Formula  Space group  Case  Functional  Remark  Result  expt.
Ba₃As₂S₈  #164  -1.5% isotropic strain within the (0001) plane  DFT-r2SCAN  -  onset of the high-absorption region (α ≥ 10/μm) 3.379 eV; R(589 nm) 19.52 %; index of refraction at 589 nm 2.580; extinction coefficient κ (λ = 589 nm) 0.079; index of refraction at 193 nm 2.432; extinction coefficient κ (λ = 193 nm) 1.788  -
Rb₂SnH₅F  #107  -  DFT-r2SCAN  -  onset of the high-absorption region (α ≥ 10/μm) 4.993 eV; R(589 nm) 7.303 %; index of refraction at 589 nm 1.741; extinction coefficient κ (λ = 589 nm) 0.000; index of refraction at 193 nm 2.239; extinction coefficient κ (λ = 193 nm) 0.792  -
Cs₂Cu₂SnTe₄  #21  -  B1WC  doubtful: the result may have an error that comes from the set-up or the analysis  onset of the high-absorption region (α ≥ 10/μm) 1.375 eV; extinction coefficient κ (λ = 589 nm) 0.543  -
LiNbCoAl  #216  -2.4% [110] uniaxial strain  DFT-r2SCAN  -  onset of the high-absorption region (α ≥ 10/μm) 1.419 eV; R(589 nm) 67.19 %; index of refraction at 589 nm 6.956; extinction coefficient κ (λ = 589 nm) 4.637; index of refraction at 193 nm 1.953; extinction coefficient κ (λ = 193 nm) 1.897  -
NaCaSb  #216  -  DFT-r2SCAN  -  onset of the high-absorption region (α ≥ 10/μm) 2.411 eV; R(589 nm) 27.02 %; index of refraction at 589 nm 3.165; extinction coefficient κ (λ = 589 nm) 0.020; index of refraction at 193 nm 1.119; extinction coefficient κ (λ = 193 nm) 1.408  -
NaLi₂MoO₄  #82  -  DFT-r2SCAN  -  onset of the high-absorption region (α ≥ 10/μm) 4.856 eV; R(589 nm) 11.22 %; index of refraction at 589 nm 1.993; extinction coefficient κ (λ = 589 nm) 0.147; index of refraction at 193 nm 1.994; extinction coefficient κ (λ = 193 nm) 0.824  -
PbS₃  #11  at 1.5 gigapascals  r2SCAN+rVV10  -  onset of the high-absorption region (α ≥ 10/μm) 1.118 eV; R(589 nm) 44.87 %; index of refraction at 589 nm 3.298; extinction coefficient κ (λ = 589 nm) 2.335; index of refraction at 193 nm 1.684; extinction coefficient κ (λ = 193 nm) 1.728  -
Ag2Li2TiS4  I-42m  +1% uniaxial strain along [001]  DFT-HSE06  -  onset of the high-absorption region (α ≥ 10/μm) 3.370 eV; R(589 nm) 17.06 %; index of refraction at 589 nm 2.407; extinction coefficient κ (λ = 589 nm) 0.000; index of refraction at 193 nm 1.402; extinction coefficient κ (λ = 193 nm) 0.917  -
Cs₂AlGaC₄O₁₂  #2  +1% [100] uniaxial strain  mBJ  -  onset of the high-absorption region (α ≥ 10/μm) 7.331 eV; R(589 nm) 4.697 %; index of refraction at 589 nm 1.553; extinction coefficient κ (λ = 589 nm) 0.000; index of refraction at 193 nm 1.746; extinction coefficient κ (λ = 193 nm) 0.002  -
LuScCu₂O₂Se₂  #99  -  DFT-r2SCAN  -  onset of the high-absorption region (α ≥ 10/μm) 2.290 eV; R(589 nm) 29.62 %; index of refraction at 589 nm 3.378; index of refraction at 193 nm 2.435; extinction coefficient κ (λ = 193 nm) 2.105  -
InAl₂GaAs₂Sb₂  #8  -  B3LYP  -  onset of the high-absorption region (α ≥ 10/μm) 2.698 eV; R(589 nm) 31.38 %; index of refraction at 589 nm 3.539; extinction coefficient κ (λ = 589 nm) 0.161; index of refraction at 193 nm 1.389; extinction coefficient κ (λ = 193 nm) 2.833  -
CsKTeF₆  #149  -  BEEF-vdW  -  onset of the high-absorption region (α ≥ 10/μm) 4.321 eV; R(589 nm) 5.165 %; index of refraction at 589 nm 1.588; extinction coefficient κ (λ = 589 nm) 0.000; index of refraction at 193 nm 1.781; extinction coefficient κ (λ = 193 nm) 0.082  -
Bi₃GaS₃Te₃  #6  -1.2% isotropic strain within the (001) plane  r2SCAN+rVV10  -  onset of the high-absorption region (α ≥ 10/μm) 1.764 eV; R(589 nm) 46.81 %; index of refraction at 589 nm 4.940; extinction coefficient κ (λ = 589 nm) 1.365; index of refraction at 193 nm 0.963; extinction coefficient κ (λ = 193 nm) 1.614  -
HfSi₃C₄  #38  Amm2 configuration  r2SCAN+rVV10  -  onset of the high-absorption region (α ≥ 10/μm) 2.973 eV; R(589 nm) 28.91 %; index of refraction at 589 nm 3.325; extinction coefficient κ (λ = 589 nm) 0.032; index of refraction at 193 nm 2.777; extinction coefficient κ (λ = 193 nm) 2.014  -
Ca₂Ga₂O₅  #46  +2.4% [010] uniaxial strain  DFT-PBEsol  -  onset of the high-absorption region (α ≥ 10/μm) 4.280 eV; R(589 nm) 12.43 %; index of refraction at 589 nm 2.089; extinction coefficient κ (λ = 589 nm) 0.000; index of refraction at 193 nm 2.434; extinction coefficient κ (λ = 193 nm) 0.808  -
KAuSe₂O₈  #2  -  DFT-r2SCAN  -  onset of the high-absorption region (α ≥ 10/μm) 2.962 eV; R(589 nm) 11.53 %; index of refraction at 589 nm 2.028; extinction coefficient κ (λ = 589 nm) 0.000; index of refraction at 193 nm 1.438; extinction coefficient κ (λ = 193 nm) 0.329  -
Ca2MgSi2Se7  P-421m  -  DFT-r2SCAN  -  onset of the high-absorption region (α ≥ 10/μm) 3.562 eV; R(589 nm) 18.30 %; index of refraction at 589 nm 2.495; extinction coefficient κ (λ = 589 nm) 0.000; index of refraction at 193 nm 2.211; extinction coefficient κ (λ = 193 nm) 1.714  -
MgZn5SiO8  Immm  -  DFT-HSE06  -  onset of the high-absorption region (α ≥ 10/μm) 5.449 eV; R(589 nm) 9.116 %; index of refraction at 589 nm 1.865; extinction coefficient κ (λ = 589 nm) 0.000; index of refraction at 193 nm 2.190; extinction coefficient κ (λ = 193 nm) 0.333  -
AuNCO  Pm  -  DFT-HSE06  -  onset of the high-absorption region (α ≥ 10/μm) 2.018 eV; R(589 nm) 25.41 %; index of refraction at 589 nm 2.925; extinction coefficient κ (λ = 589 nm) 0.530; index of refraction at 193 nm 1.946; extinction coefficient κ (λ = 193 nm) 1.697  -
BiNbO₄  #15  -  TASK  -  onset of the high-absorption region (α ≥ 10/μm) 3.669 eV; R(589 nm) 17.21 %; index of refraction at 589 nm 2.418; extinction coefficient κ (λ = 589 nm) 0.000; index of refraction at 193 nm 2.450; extinction coefficient κ (λ = 193 nm) 1.131  -
Mg₂Ta₂O₇  #12  uniaxial [100] strain of -1.5%, laterally clamped  DFT-r2SCAN  -  onset of the high-absorption region (α ≥ 10/μm) 5.080 eV; R(589 nm) 10.24 %; index of refraction at 589 nm 1.941; extinction coefficient κ (λ = 589 nm) 0.000; index of refraction at 193 nm 2.250; extinction coefficient κ (λ = 193 nm) 0.524  -
Ca₄HfPtO₈  #10  -  r2SCANh  -  onset of the high-absorption region (α ≥ 10/μm) 4.601 eV; R(589 nm) 12.56 %; index of refraction at 589 nm 2.098; extinction coefficient κ (λ = 589 nm) 0.000; index of refraction at 193 nm 2.075; extinction coefficient κ (λ = 193 nm) 0.897  -
Na₂AlH₅  #123  (110) biaxial strain, ε_∥ = +3.6%, ε_⊥ = 0  DFT (LDA)  -  onset of the high-absorption region (α ≥ 10/μm) 4.397 eV; R(589 nm) 10.52 %; index of refraction at 589 nm 1.960; extinction coefficient κ (λ = 589 nm) 0.002; index of refraction at 193 nm 2.091; extinction coefficient κ (λ = 193 nm) 1.809  -
orthorhombic SiS2  Ibam  -4.5% biaxial strain in the (010) plane, other dimensions held  RS-DDH  doubtful: the result may owe much to the strain of another method's geometry  onset of the high-absorption region (α ≥ 10/μm) 5.791 eV; R(589 nm) 12.90 %; index of refraction at 589 nm 2.121; index of refraction at 193 nm 2.755; extinction coefficient κ (λ = 193 nm) 0.345  -
rhombohedral Ba₂BiTaO₆  -  at 6 gigapascals  DD-RSH-CAM  -  onset of the high-absorption region (α ≥ 10/μm) 4.638 eV; R(589 nm) 13.95 %; index of refraction at 589 nm 2.192; extinction coefficient κ (λ = 589 nm) 0.000; index of refraction at 193 nm 3.048; extinction coefficient κ (λ = 193 nm) 0.818  -
BaSc₂Te₄O₁₂  #2  -1.2% [100] uniaxial strain  DFT-HSE06  -  onset of the high-absorption region (α ≥ 10/μm) 5.060 eV; R(589 nm) 10.31 %; index of refraction at 589 nm 1.946; extinction coefficient κ (λ = 589 nm) 0.000; index of refraction at 193 nm 2.434; extinction coefficient κ (λ = 193 nm) 0.818  -
PbHg₂S₃  #9  -  r2SCAN0  -  onset of the high-absorption region (α ≥ 10/μm) 3.064 eV; R(589 nm) 22.26 %; index of refraction at 589 nm 2.787; extinction coefficient κ (λ = 589 nm) 0.000; index of refraction at 193 nm 2.387; extinction coefficient κ (λ = 193 nm) 1.953  -
CsRbK₂Sr₄Bi₄  #107  +0.8% isotropic strain within the (001) plane  DFT-HSE06  -  onset of the high-absorption region (α ≥ 10/μm) 2.103 eV; R(589 nm) 28.84 %; index of refraction at 589 nm 3.245; extinction coefficient κ (λ = 589 nm) 0.470; index of refraction at 193 nm 1.036; extinction coefficient κ (λ = 193 nm) 1.160  -
BaMgNH  #186  -  DFT-r2SCAN  -  onset of the high-absorption region (α ≥ 10/μm) 2.464 eV; R(589 nm) 22.94 %; index of refraction at 589 nm 2.839; extinction coefficient κ (λ = 589 nm) 0.001; index of refraction at 193 nm 1.931; extinction coefficient κ (λ = 193 nm) 1.017  -
InGaB₂N₄  #156  -  DFT-HSE06  -  onset of the high-absorption region (α ≥ 10/μm) 4.173 eV; R(589 nm) 17.17 %; index of refraction at 589 nm 2.405; extinction coefficient κ (λ = 589 nm) 0.140; index of refraction at 193 nm 2.542; extinction coefficient κ (λ = 193 nm) 0.520  -
Kr  #225  at 6 gigapascals  HISS  -  onset of the high-absorption region (α ≥ 10/μm) 10.48 eV; R(589 nm) 5.279 %; index of refraction at 589 nm 1.597; extinction coefficient κ (λ = 589 nm) 0.000; index of refraction at 193 nm 1.702; extinction coefficient κ (λ = 193 nm) 0.000  Kr (solid, Fm-3m) at ambient pressure: refractive index = 1.367 (at 589 nm, 67 K)
AuInS₂  #33  -  DFT-r2SCAN  -  onset of the high-absorption region (α ≥ 10/μm) 2.642 eV; R(589 nm) 25.49 %; index of refraction at 589 nm 3.039; index of refraction at 193 nm 2.118; extinction coefficient κ (λ = 193 nm) 1.887  -